Compound  Space group  Case  Functional  Remark  Result
In2PAs  No. 160  S_P (site 1 of 4), 1/12 substitution  HSE06  -  calculated largest gap near E_F 0.359 eV; calculated HOMO-LUMO gap 0.000 eV
CaRu2BSi2  No. 123  -  PBEsol+DMFT  -  maximum PM-phase persistent d-shell moment 0.029 Bohr magnetons; largest instantaneous d-shell moment m_inst 1.415 Bohr magnetons; effective mass enhancement 1.055
Ca5Ga2Al  No. 69  neutral He_i, 32-atom simulation cell  LDA  -  mean density of states in a window of roughly ±0.4 eV centred on E_F 0.840 states/eV per atom
Sr2CuB2O6  P21/c  neutral O vacancy (site 1 of 3), 44-atom cell  HSE06  doubtful  calculated largest gap near E_F 2.558 eV
FeHgO  No. 12  -  PBEsol  -  mean density of states in a window of roughly ±0.2 eV centred on E_F 0.605 states/eV per atom; spin polarization ratio near the Fermi energy -40.00 %; maximum site-projected spin moment 2.493 Bohr magnetons
YSc2Al  No. 99  -  PBEsol  -  frequency of the lowest Γ-point optical mode (negative values denote imaginary frequencies) 121.4 cm⁻¹
Pd2Te3  No. 148  neutral N_i, in the palladium-rich limit, using a cell of 40 atoms  rev-vdW-DF2  doubtful: it includes the strain energy of another functional's geometry  defect formation energy 2.9 eV
Sc2HfSiO7  No. 8  neutral V_Hf, 44-atom simulation cell, with respect to the elemental phases  SevenNet-0 (machine-learned potential)  -  defect formation energy 16.0 eV